Simulation summary

[r²SCAN molecular dynamics] initially bare MgO(100), then modified (O replaced by 2 F: 2.8 per nm²), recoil ejection of Mg from the surface, kick along the outward normal to the Mg atom, which has 4 Mg-F bonds to the surface and is outermost, 1.41 nm² cell at 0 K (remark: not checked against measurements): estimated outward translational energy of the desorbed Mg atom after a recoil of 16.22 eV = 0.50 eV, estimated outward translational energy of the desorbed Mg atom after a recoil of 19.98 eV = 4.75 eV
[r²SCAN with semicore states] amorphous-phase Ga2O3, O atom (bonded to 3 Ga at 1.86 to 1.93 Å) (the higher in coupling of 2 such), defect-free, melt-quenched sample 6 (remark: such values missed their lab check; a learned potential made the glass): ¹⁷O C_Q = 6.61 MHz